First-principles data

optB88-vdW//rev-vdW-DF2 gives the dissociation of adsorbed CH3C(O)2CHC(CH2)O into adsorbed CH3C(O)2CHC(CH)O and H on Ir(100) (remark: not checked against measurements) a ΔE of reaction with adsorbates at infinite separation of 0.07 eV. optB88-vdW//rev-vdW-DF2 predicts that the reaction O2* → 2 O* on Rh(211) precovered with 1.7 (EtCp) per nm² (1.78 nm² cell) (remark: not checked against measurements; it may split as it lands) has a ΔE of reaction with adsorbates at infinite separation of -2.69 eV.